Calculated properties

r2SCAN+rVV10//rev-vdW-DF2 predicts that the reaction NiCp(NO)* → Ni(NO)* + (Cp)* on Si-terminated NiSi2(111) precovered with 15.6 Ni per nm² (1.15 nm² cell) (remark: the same calculation in rev-vdW-DF2 missed its lab check on clean surfaces' barriers; the surface itself rearranges) has an activation barrier from the adsorbed reactant of 0.54 eV and an energy of the transition state relative to the gas-phase reactant of -2.48 eV. r2SCAN on HSE06 geometries predicts that a complex of H at an interstitial site and Si incorporated on the Hf sublattice in polar orthorhombic HfO<sub>2</sub> [Pca2<sub>1</sub>, #29] (charge 0, spin 1/2, about C1 symmetry) (remark: this charge is never the stable one; the electron may be partly the host's own) has a net spin on all the H atoms of 0.22 electrons, a net spin on all the Hf atoms of 0.04 electrons, a net spin on all the O atoms of 0.36 electrons and a net spin on all the Si atoms of 0.39 electrons.